Relaxed structures from a DFT study of Cd on Ga's site in Ga2O3 (C2/m)

They can include metastable forms and reference structures, such as a clean host or a free molecule. Learned potentials proposed many of the starting structures, and made any amorphous part.

A periodic cell (CdGa67O102, charge -1), relaxed in DD-r2SCAN (26.5% exact exchange):
170
Lattice="-3.3153 -4.5262 -11.2031 -1.3831 -12.0698 5.6015 -10.7797 6.0349 -5.6015" pbc="T T T"
Ga -13.397 1.505 -15.153
O -12.941 -4.533 -13.402
O -12.955 -1.511 -13.396
O -12.939 1.511 -13.391
Ga -10.099 -3.029 -12.854
Ga -10.097 -0.013 -12.854
O -9.102 -4.531 -12.58
O -9.118 -1.524 -12.562
Ga -13.299 -3.023 -12.25
Ga -13.29 -6.041 -12.25
Ga -13.295 0.001 -12.242
O -11.414 -6.044 -11.573
O -5.329 -4.524 -11.564
O -11.433 -3.015 -11.573
O -11.429 -0.009 -11.564
O -13.451 -7.548 -10.858
O -7.368 -6.031 -10.861
O -13.465 -4.524 -10.861
O -13.473 -1.509 -10.851
O -7.378 -3.028 -10.836
Ga -11.6 -10.58 -10.181
Ga -11.577 -7.546 -10.16
Ga -5.501 -6.033 -10.151
Ga -11.6 -4.512 -10.186
Ga -5.482 -3.011 -10.171
Ga -11.599 -1.503 -10.17
Ga -11.6 1.51 -10.161
O -9.716 -4.5 -9.891
O -9.674 -7.544 -9.781
O -3.6 -6.037 -9.845
O -9.705 -1.505 -9.843
O -9.714 1.498 -9.832
Ga -8.706 -9.094 -9.578
Ga -8.707 -5.994 -9.582
Ga -8.711 0 -9.559
Ga -8.714 -3.012 -9.547
O -11.972 -9.079 -9.053
O -11.972 -6.011 -9.055
O -11.947 -12.084 -9.014
O -5.836 -7.542 -8.997
O -5.79 -4.508 -9.029
O -11.947 -3.007 -9.02
O -5.829 -1.509 -9.013
O -11.95 0.002 -9.016
O -11.929 3.026 -9.008
O -8.111 -9.31 -7.906
O -8.111 -5.78 -7.91
O -8.266 -12.128 -7.781
O -8.263 -2.96 -7.791
O -8.257 0.017 -7.795
Ga -5.404 -10.569 -7.254
Ga -11.561 -9.087 -7.279
Ga -11.56 -6.001 -7.281
Ga -5.404 -4.522 -7.256
Ga -11.481 -3.007 -7.258
Ga -5.392 -1.506 -7.25
Ga -11.486 0.007 -7.257
Ga -5.39 -13.58 -7.249
Ga -5.371 -7.544 -7.227
Ga -11.479 3.02 -7.247
O -4.401 -12.076 -6.974
O -10.514 -10.564 -6.981
O -4.399 -9.07 -6.981
O -10.715 -7.544 -7.021
O -4.397 -6.019 -6.979
O -10.512 -4.525 -6.988
O -4.405 -3.012 -6.968
O -10.501 -1.497 -6.972
O -10.497 1.51 -6.966
O -10.491 4.525 -6.968
Cd -8.608 -7.545 -6.745
Ga -8.601 -13.603 -6.62
Ga -8.593 -10.601 -6.631
Ga -8.592 -4.487 -6.638
Ga -2.527 -3.02 -6.628
Ga -8.601 -1.483 -6.636
Ga -8.599 1.515 -6.641
O -6.71 -13.598 -5.953
O -6.715 -1.486 -5.96
O -6.719 1.51 -5.956
O -6.689 -10.615 -5.939
O -12.838 -9.08 -5.938
O -12.835 -6.005 -5.937
O -6.69 -4.476 -5.945
O -6.561 -7.546 -5.84
O -8.761 -12.113 -5.237
O -8.732 -9.233 -5.172
O -8.732 -5.857 -5.176
O -2.692 -4.531 -5.241
O -8.759 -2.977 -5.249
O -2.677 -1.504 -5.237
O -8.764 0.009 -5.246
O -8.764 3.011 -5.245
Ga -6.868 -12.071 -4.559
Ga -6.882 -9.057 -4.554
Ga -12.952 -7.543 -4.567
Ga -6.886 -6.033 -4.557
Ga -6.876 -3.015 -4.57
Ga -6.885 0 -4.567
Ga -6.894 3.011 -4.564
O -11.047 -7.545 -4.251
O -4.966 -15.084 -4.24
O -4.966 -12.085 -4.226
O -4.979 -9.069 -4.199
O -4.986 -6.022 -4.201
O -11.091 -4.517 -4.232
O -4.98 -2.999 -4.229
O -11.067 -1.515 -4.25
O -4.991 0.006 -4.231
O -11.071 1.508 -4.245
Ga -10.083 -9.073 -3.958
Ga -4.018 -7.544 -3.952
Ga -10.08 -6.018 -3.958
Ga -10.083 -3.022 -3.963
Ga -10.095 -0.004 -3.956
Ga -10.087 3.014 -3.955
Ga -3.976 -13.585 -3.944
Ga -3.993 -10.571 -3.943
Ga -4.01 -4.516 -3.944
Ga -3.997 -1.496 -3.946
O -7.186 -10.582 -3.39
O -7.259 -7.545 -3.391
O -7.188 -4.502 -3.397
O -7.223 -1.507 -3.416
O -7.236 1.502 -3.413
O -3.534 -13.58 -2.177
O -3.545 -10.566 -2.176
O -9.65 -9.055 -2.187
O -3.552 -7.543 -2.187
O -9.643 -6.032 -2.189
O -3.541 -4.516 -2.187
O -9.63 -3.021 -2.2
O -3.54 -1.508 -2.189
O -3.553 1.496 -2.182
Ga -6.773 -1.512 -1.657
Ga -6.764 -10.561 -1.633
Ga -6.777 -7.54 -1.644
Ga -6.76 -4.521 -1.642
O -5.784 -6.035 -1.361
O -11.868 -4.527 -1.367
O -5.785 -12.073 -1.344
O -5.789 -9.046 -1.345
O -5.782 -3.01 -1.337
Ga -3.904 -12.07 -1.021
Ga -3.897 -9.047 -1.033
Ga -9.981 -7.544 -1.05
Ga -3.889 -6.033 -1.041
Ga -9.971 -4.525 -1.043
Ga -3.884 -3.015 -1.035
Ga -3.889 -0.007 -1.034
O -2.027 -9.043 -0.359
O -8.114 -7.553 -0.363
O -2.025 -6.033 -0.363
O -8.096 -4.522 -0.364
O -2.017 -3.014 -0.346
O -10.15 -6.047 0.346
O -4.056 -4.525 0.343
O -4.075 -10.545 0.371
O -4.065 -7.539 0.369
Ga -2.199 -10.559 1.046
Ga -2.184 -7.55 1.032
Ga -2.193 -4.527 1.052
O -6.401 -6.062 1.322
O -6.387 -9.053 1.37
Ga -5.397 -10.553 1.661
Ga -5.394 -7.546 1.663
O -2.528 -12.076 2.194
O -2.536 -9.052 2.194
O -2.483 -6.052 2.176
Ga -2.073 -12.069 3.953

A periodic cell (CdGa67O102, charge +1, net moment 2 μB), relaxed in r2SCAN:
170
Lattice="-3.3555 -4.5596 -11.2827 -1.3864 -12.1589 5.6413 -10.8701 6.0794 -5.6413" pbc="T T T"
Ga -13.524 1.516 -15.258
O -13.049 -4.563 -13.491
O -13.064 -1.519 -13.49
O -13.046 1.525 -13.488
Ga -10.184 -3.047 -12.946
Ga -10.181 -0.012 -12.947
O -9.189 -4.565 -12.66
O -9.189 -1.53 -12.656
Ga -13.41 -6.081 -12.333
Ga -13.402 -3.042 -12.336
Ga -13.397 0.003 -12.333
O -11.515 -6.088 -11.641
O -5.391 -4.563 -11.638
O -11.522 -3.039 -11.645
O -11.517 -0.001 -11.643
O -13.581 -7.603 -10.93
O -7.443 -6.082 -10.944
O -13.579 -4.558 -10.937
O -7.449 -3.05 -10.923
O -13.576 -1.518 -10.931
Ga -11.697 -4.546 -10.254
Ga -11.698 -10.654 -10.249
Ga -11.695 -7.599 -10.239
Ga -5.556 -6.081 -10.244
Ga -5.556 -3.043 -10.24
Ga -11.69 -1.516 -10.237
Ga -11.696 1.518 -10.233
O -3.651 -6.08 -9.906
O -9.79 -4.544 -9.923
O -9.782 -1.516 -9.907
O -9.785 1.513 -9.913
O -9.771 -7.601 -9.834
Ga -8.79 -9.146 -9.673
Ga -8.791 -6.055 -9.676
Ga -8.787 -3.031 -9.621
Ga -8.788 -0.002 -9.615
O -12.045 -12.164 -9.076
O -12.069 -9.136 -9.106
O -5.923 -7.599 -9.081
O -12.071 -6.062 -9.108
O -5.915 -4.564 -9.076
O -12.049 -3.034 -9.081
O -5.912 -1.527 -9.077
O -12.049 0.002 -9.078
O -12.026 3.046 -9.08
O -8.192 -9.294 -7.927
O -8.199 -5.905 -7.927
O -8.314 -12.196 -7.847
O -8.317 -3.003 -7.847
O -8.312 0.017 -7.847
Ga -5.444 -13.68 -7.305
Ga -5.445 -10.645 -7.299
Ga -11.645 -9.165 -7.332
Ga -5.387 -7.598 -7.334
Ga -11.648 -6.034 -7.333
Ga -5.448 -4.555 -7.299
Ga -11.576 -3.027 -7.309
Ga -5.451 -1.519 -7.304
Ga -11.577 0.007 -7.305
Ga -11.571 3.043 -7.304
O -10.729 -7.599 -7.091
O -4.449 -12.162 -7.022
O -10.578 -10.636 -7.032
O -4.441 -9.131 -7.024
O -4.438 -6.066 -7.022
O -10.584 -4.56 -7.033
O -4.455 -3.037 -7.017
O -10.582 -1.511 -7.017
O -10.58 1.523 -7.018
O -10.577 4.561 -7.026
Ga -8.668 -13.71 -6.684
Ga -8.669 -10.716 -6.663
Cd -8.69 -7.599 -6.687
Ga -8.676 -4.483 -6.663
Ga -2.552 -3.038 -6.685
Ga -8.673 -1.487 -6.685
Ga -8.673 1.528 -6.679
O -6.777 -13.689 -5.996
O -6.766 -10.661 -5.984
O -12.923 -9.13 -5.991
O -6.667 -7.598 -5.95
O -12.925 -6.066 -5.99
O -6.77 -4.538 -5.986
O -6.782 -1.51 -5.997
O -6.783 1.523 -5.991
O -8.835 -12.182 -5.278
O -2.708 -4.559 -5.286
O -8.841 -3.014 -5.279
O -2.706 -1.519 -5.284
O -8.839 0.008 -5.283
O -8.837 3.041 -5.282
O -8.813 -9.249 -5.222
O -8.817 -5.947 -5.223
Ga -6.931 -12.177 -4.59
Ga -6.915 -9.149 -4.557
Ga -13.071 -7.597 -4.597
Ga -6.921 -6.051 -4.559
Ga -6.936 -3.021 -4.597
Ga -6.947 0.006 -4.591
Ga -6.95 3.036 -4.589
O -5.036 -15.205 -4.261
O -5.025 -12.167 -4.261
O -5.018 -9.127 -4.254
O -11.134 -7.595 -4.308
O -5.023 -6.079 -4.257
O -11.175 -4.544 -4.271
O -5.031 -3.035 -4.261
O -11.173 -1.51 -4.266
O -5.038 0 -4.265
O -11.169 1.523 -4.262
Ga -4.037 -13.688 -3.974
Ga -4.025 -10.652 -3.974
Ga -10.192 -9.131 -3.953
Ga -4.026 -7.602 -3.977
Ga -10.195 -6.058 -3.951
Ga -4.035 -4.553 -3.981
Ga -10.18 -3.027 -3.973
Ga -4.04 -1.515 -3.982
Ga -10.173 0.005 -3.977
Ga -10.17 3.04 -3.981
O -7.282 -10.659 -3.419
O -7.302 -7.599 -3.444
O -7.281 -4.537 -3.424
O -7.299 -1.516 -3.437
O -7.305 1.519 -3.433
O -3.564 -13.681 -2.201
O -3.566 -10.645 -2.2
O -9.702 -9.114 -2.196
O -3.569 -7.602 -2.204
O -9.699 -6.075 -2.196
O -3.566 -4.561 -2.211
O -9.7 -3.04 -2.207
O -3.563 -1.523 -2.213
O -3.565 1.506 -2.208
Ga -6.835 -7.598 -1.663
Ga -6.831 -1.521 -1.668
Ga -6.828 -10.641 -1.641
Ga -6.825 -4.553 -1.649
O -5.839 -12.163 -1.369
O -5.838 -9.116 -1.381
O -5.837 -6.079 -1.384
O -11.965 -4.56 -1.378
O -5.835 -3.035 -1.348
Ga -3.924 -6.083 -1.057
Ga -3.917 -3.041 -1.064
Ga -3.922 -0.009 -1.056
Ga -3.938 -12.162 -1.041
Ga -3.928 -9.12 -1.048
Ga -10.06 -7.596 -1.039
Ga -10.058 -4.554 -1.041
O -2.04 -9.116 -0.36
O -8.169 -7.601 -0.36
O -2.04 -6.077 -0.356
O -8.161 -4.553 -0.353
O -2.036 -3.04 -0.359
O -4.091 -4.559 0.337
O -4.101 -10.634 0.359
O -4.096 -7.596 0.357
O -10.228 -6.085 0.353
Ga -2.21 -7.601 1.04
Ga -2.203 -4.559 1.037
Ga -2.217 -10.632 1.051
O -6.427 -9.125 1.375
O -6.434 -6.097 1.36
Ga -5.433 -10.641 1.665
Ga -5.431 -7.611 1.661
O -2.542 -12.161 2.204
O -2.563 -9.115 2.206
O -2.564 -6.077 2.207
Ga -2.089 -12.158 3.981

A periodic cell (CdGa67O102, net moment 1 μB), relaxed in r2SCAN:
170
Lattice="-3.3555 -4.5596 -11.2827 -1.3864 -12.1589 5.6413 -10.8701 6.0794 -5.6413" pbc="T T T"
Ga -13.521 1.518 -15.258
O -13.043 -4.567 -13.496
O -13.058 -1.52 -13.491
O -13.046 1.526 -13.487
Ga -10.187 -3.047 -12.949
Ga -10.186 -0.007 -12.949
O -9.19 -4.565 -12.667
O -9.196 -1.528 -12.657
Ga -13.406 -6.084 -12.338
Ga -13.406 -3.044 -12.339
Ga -13.404 0.003 -12.332
O -11.515 -6.09 -11.65
O -5.391 -4.559 -11.639
O -11.525 -3.038 -11.649
O -11.522 -0.004 -11.643
O -13.579 -7.604 -10.937
O -7.445 -6.08 -10.938
O -13.579 -4.559 -10.943
O -7.45 -3.046 -10.922
O -13.579 -1.519 -10.932
Ga -11.703 -10.655 -10.252
Ga -11.7 -4.546 -10.257
Ga -11.696 -7.6 -10.234
Ga -5.557 -6.081 -10.225
Ga -5.548 -3.037 -10.241
Ga -11.695 -1.514 -10.24
Ga -11.7 1.521 -10.232
O -3.646 -6.079 -9.909
O -9.796 -4.54 -9.938
O -9.787 -1.515 -9.91
O -9.792 1.512 -9.906
O -9.775 -7.598 -9.848
Ga -8.798 -9.144 -9.662
Ga -8.794 -6.05 -9.66
Ga -8.792 -3.031 -9.623
Ga -8.791 0 -9.619
O -12.053 -12.168 -9.078
O -12.088 -9.145 -9.12
O -5.907 -7.597 -9.059
O -12.09 -6.054 -9.121
O -5.893 -4.55 -9.084
O -12.054 -3.032 -9.084
O -5.905 -1.519 -9.081
O -12.055 0.003 -9.078
O -12.036 3.047 -9.073
O -8.197 -9.301 -7.932
O -8.195 -5.888 -7.939
O -8.324 -2.998 -7.852
O -8.326 -12.193 -7.843
O -8.316 0.015 -7.849
Ga -5.442 -13.681 -7.304
Ga -5.442 -10.646 -7.302
Ga -11.668 -9.15 -7.336
Ga -5.405 -7.599 -7.286
Ga -11.668 -6.048 -7.337
Ga -5.446 -4.556 -7.306
Ga -11.58 -3.034 -7.311
Ga -5.449 -1.516 -7.307
Ga -11.583 0.004 -7.306
Ga -11.577 3.04 -7.299
O -10.799 -7.6 -7.088
O -4.444 -12.165 -7.025
O -10.595 -10.63 -7.035
O -4.433 -9.136 -7.031
O -4.433 -6.061 -7.028
O -10.597 -4.566 -7.04
O -4.454 -3.033 -7.018
O -10.587 -1.513 -7.021
O -10.585 1.52 -7.017
O -10.58 4.558 -7.022
Ga -8.672 -13.703 -6.68
Ga -8.678 -10.698 -6.663
Cd -8.7 -7.598 -6.711
Ga -8.677 -4.501 -6.683
Ga -2.556 -3.041 -6.677
Ga -8.677 -1.494 -6.687
Ga -8.675 1.526 -6.684
O -6.775 -13.688 -5.998
O -6.76 -10.67 -5.989
O -12.943 -9.142 -5.979
O -12.942 -6.053 -5.977
O -6.763 -4.532 -5.993
O -6.781 -1.51 -6.001
O -6.782 1.521 -5.997
O -6.61 -7.602 -5.885
O -8.837 -12.185 -5.279
O -2.715 -4.562 -5.282
O -8.84 -3.018 -5.288
O -2.712 -1.516 -5.278
O -8.839 0.004 -5.286
O -8.84 3.036 -5.284
O -8.811 -9.266 -5.224
O -8.814 -5.943 -5.233
Ga -6.926 -12.162 -4.593
Ga -6.904 -9.121 -4.583
Ga -13.069 -7.598 -4.599
Ga -6.905 -6.084 -4.588
Ga -6.935 -3.038 -4.604
Ga -6.947 -0.001 -4.597
Ga -6.954 3.035 -4.593
O -5.025 -15.2 -4.264
O -5.016 -12.169 -4.259
O -11.139 -7.6 -4.293
O -11.177 -4.549 -4.269
O -5.029 -3.033 -4.257
O -11.167 -1.517 -4.27
O -5.04 0.002 -4.262
O -11.165 1.52 -4.267
O -5.004 -9.137 -4.228
O -5.011 -6.07 -4.226
Ga -4.025 -13.687 -3.97
Ga -4.015 -10.655 -3.968
Ga -10.18 -9.135 -3.967
Ga -4.031 -7.602 -3.975
Ga -10.184 -6.064 -3.968
Ga -4.031 -4.549 -3.967
Ga -10.176 -3.036 -3.982
Ga -4.041 -1.513 -3.974
Ga -10.174 0.001 -3.979
Ga -10.172 3.039 -3.978
O -7.269 -10.648 -3.428
O -7.319 -7.6 -3.425
O -7.274 -4.553 -3.436
O -7.296 -1.524 -3.443
O -7.305 1.514 -3.437
O -3.562 -13.68 -2.194
O -3.561 -10.647 -2.19
O -9.71 -9.119 -2.199
O -3.565 -7.6 -2.198
O -9.706 -6.077 -2.203
O -3.557 -4.552 -2.198
O -9.698 -3.044 -2.214
O -3.565 -1.521 -2.206
O -3.572 1.51 -2.204
Ga -6.827 -10.635 -1.652
Ga -6.833 -7.596 -1.66
Ga -6.826 -4.557 -1.662
Ga -6.83 -1.524 -1.672
O -5.84 -12.159 -1.367
O -5.838 -9.114 -1.366
O -5.834 -6.078 -1.373
O -11.965 -4.561 -1.379
O -5.834 -3.038 -1.354
Ga -3.922 -6.08 -1.051
Ga -3.942 -12.159 -1.031
Ga -3.929 -9.117 -1.044
Ga -10.062 -7.599 -1.048
Ga -10.056 -4.557 -1.048
Ga -3.919 -3.038 -1.048
Ga -3.922 -0.006 -1.049
O -2.041 -9.113 -0.357
O -8.173 -7.604 -0.36
O -2.041 -6.076 -0.354
O -8.162 -4.557 -0.364
O -2.035 -3.036 -0.346
O -10.232 -6.091 0.345
O -4.091 -4.555 0.349
O -4.109 -10.625 0.367
O -4.098 -7.594 0.364
Ga -2.207 -7.601 1.042
Ga -2.219 -10.636 1.052
Ga -2.206 -4.556 1.058
O -6.434 -9.12 1.38
O -6.441 -6.097 1.355
Ga -5.439 -10.636 1.669
Ga -5.434 -7.606 1.665
O -2.549 -12.164 2.209
O -2.562 -9.117 2.207
O -2.548 -6.085 2.205
Ga -2.089 -12.16 3.982
